formula & case & functional & remark & ground-state-site segregation energy from an interstitial site in bulk RhAl (negative if energetically favourable) [eV] \\
\hline
N interstitial at the Σ5 (310)[001] symmetric tilt grain boundary in CsCl-type RhAl & one solute per 0.84 nm² of boundary area & DFT (r2SCAN) & not checked against measurements & -2.75 \\